At the PBEsol on HSE06 geometries level, the Zn_Sn–Hᵢ center in rutile tin dioxide [P4₂/mnm] (charge 0, spin 1/2, about C1 symmetry, nucleus: Sn with 6 O at 2.01 to 2.07 Å, 4.72 Å from the atom with the most spin) (remark: the isotropic part lacks core polarization) shows an isotropic ¹¹⁹Sn hyperfine coupling a of 27.8 MHz and an axial ¹¹⁹Sn hyperfine coupling b (A∥ = a + 2b) of 0.34 MHz.